Q: What does PBEsol+DMFT give for AlCo (space group #59)?
A: The largest long-lived d-shell local moment in the paramagnetic state is 0.274 μ_B, the largest instantaneous d-shell magnetic moment is 1.395 μ_B and the quasiparticle mass renormalization is 1.529.

Task: estimate the PBEsol result for V2MoN3 (space group R32) (on the lattice of Ta2MoN3) (remark: without LO-TO splitting).
Answer: highest Γ-point phonon frequency 487 cm^-1

Task: estimate the HSE06 result for MgCuP (space group P-62m).
Answer: V/N 14.8 Å3/atom

Task: estimate the r2SCAN result for MoCs2OF5 (space group #107) (-1.2% biaxial strain in the (001) plane).
Answer: largest local spin magnetic moment μ_spin 0.534 μ_B, E_strained − E_unstrained 0.462 meV atom⁻¹ and mean biaxial stress (tension positive) -0.302 GPa